First-principles data

## orthorhombic BaSrO$_{2}$ (space group Pmma, No. 51), 1:1 superlattice
PET-OMAD-S (machine-learned potential) results
cell volume per atom: 18.5 A^3/atom

## monoclinic Ba$_{2}$In$_{2}$O$_{5}$ (space group C2/m, No. 12)
DFT-LDA results
remark: doubtful: it includes the strain energy of another functional's geometry
formation enthalpy: -2.36 eV atom⁻¹

## LN-type ZnSnO$_{3}$, +4.5% [1$\bar{1}$00] uniaxial strain
rigid-ion Morse (force field) results
cell volume per atom: 11.3 A^3/atom

## Al3As2Sb (space group I-4m2)
DFT (PBEsol) results
hole effective mass (harmonic mean over directions): 0.208 mₑ
Hill-averaged shear modulus G$_{H}$: 34.95 GPa
Hill Young's modulus E$_{H}$: 88.91 GPa
C$_{11}$: 119.1 GPa
C$_{12}$: 27.56 GPa

## LiTiPtIn (space group F-43m)
PET-OMat-S (machine-learned potential) results
minimum optical phonon frequency ω$_{min}$ at the Γ point (imaginary modes negative): 152.6 cm-1
average lattice thermal conductivity at 300 K: 7.032 W/(m·K)
isotropic average of the lattice thermal conductivity tensor at 300 K in the absence of isotopic disorder: 7.094 W/(m·K)

## Cs4Si2AsP3 (space group Cm)
r2SCAN meta-GGA results
mass density: 3.679 g/cm^3
average nearest-neighbour interatomic distance: 2.791 Å
cell parameter a: 16.07 Å
b lattice parameter: 6.256 Å
c: 7.586 Å
angle between the a and c axes of the conventional cell: 116.6 deg

## NaLiCuPS4 (space group I-4)
HISS results
calculated minimum direct band gap: 3.844 eV

## monoclinic Pb$_{2}$MgSn$_{3}$Se$_{6}$ (space group C2/m, No. 12)
rSCAN results
calculated minimum direct band gap: 0.698 eV

## rhombohedral Sc$_{3}$GaAlN$_{5}$ (space group R3m, No. 160)
HSE06 hybrid DFT results
calculated minimum direct band gap: 3.683 eV

## MgCdCu2O4 (space group R3m)
WC results
remark: doubtful: the run may have ended in a false, metastable or unconverged electronic or spin state
electronic DOS in a window of about ±0.2 eV centered on the Fermi energy: 0.736 states/eV per atom
largest single-site spin moment (m$_{max}$): 0.001 Bohr magnetons

## Ta2AuZn (space group Cmm2)
DFT (PBEsol) results
bulk modulus B$_{0}$: 177 GPa

## hexagonal NbS (space group P$\bar{6}$m2, No. 187)
DFT (PBEsol) results
electronic DOS in a window of about ±0.4 eV centered on the Fermi energy: 0.577 states/eV per atom
Hill-averaged shear modulus G$_{H}$: 108.3 GPa
Hill Young's modulus E$_{H}$: 274.9 GPa
C$_{11}$: 303.4 GPa
C$_{12}$: 121.3 GPa
C$_{13}$: 140.7 GPa